First-principles data

single cadmium adatom on suspended monolayer TiS2 (1T polytype) without defects, where it lands by r2SCAN+rVV10 (remark: the spin state depends on the k-mesh) => Cd magnetic moment (Hirshfeld) 0.58 Bohr magnetons, total magnetic moment 0.95 Bohr magnetons